Computed values

* MgBeSn2P2As2 (space group P1), +1% biaxial strain in the (001) plane: PBEsol strain energy 1.283 meV atom⁻¹, ⟨σ_∥⟩ (tension positive) 0.874 GPa
* AlIn2AsSb2 (space group #156), +2% biaxial strain in the (0001) plane: PET-OMat-S (machine-learned potential) strain energy 7.044 meV atom⁻¹, ⟨σ_∥⟩ (tension positive) 1.711 GPa
* β-silver cadmium iodide (space group #121), +2.4% biaxial strain in the (100) plane: vdW-DF-cx strain energy 1.782 meV atom⁻¹, ⟨σ_∥⟩ (tension positive) 0.320 GPa
* Mg2Zn2S3Se (space group Pm), +1.6% uniaxial strain along [010], other dimensions held: PBEsol strain energy 1.642 meV atom⁻¹, tension-positive uniaxial stress 1.502 GPa
* AlZnSbTe (space group #160), -1% uniaxial strain along [1-100]: PBEsol strain energy 0.633 meV atom⁻¹, tension-positive uniaxial stress -0.707 GPa
* Mg2NF (space group #141), +2% biaxial strain in the (110) plane: PET-OMat-S (machine-learned potential) strain energy 6.515 meV atom⁻¹, ⟨σ_∥⟩ (tension positive) 4.492 GPa
* strontium metasilicate (space group #221), -1.6% uniaxial strain along [110]: r2SCAN strain energy 3.500 meV atom⁻¹, tension-positive uniaxial stress -6.968 GPa
* tetragonal potassium azide (space group #140), -3% uniaxial strain along [100], other dimensions held: r2SCAN+D3(BJ) strain energy 3.141 meV atom⁻¹, tension-positive uniaxial stress -1.860 GPa
* GaIn3AsPSb2 (space group #8), -1.5% biaxial strain in the (001) plane: LDA strain energy 3.872 meV atom⁻¹, ⟨σ_∥⟩ (tension positive) -1.456 GPa
* MoW3S5Se3 (space group #156), -0.8% uniaxial strain along [11-20]: r2SCAN+D3(BJ) strain energy 0.842 meV atom⁻¹, tension-positive uniaxial stress -1.802 GPa
* Zn2MgO3 (space group #139), -0.8% biaxial strain in the (001) plane: PBEsol strain energy 1.157 meV atom⁻¹, ⟨σ_∥⟩ (tension positive) -2.217 GPa
* GeSi2 (space group I-4m2), -1.2% uniaxial strain along [001]: GFN1-xTB (tight binding) strain energy 0.812 meV atom⁻¹, tension-positive uniaxial stress -0.940 GPa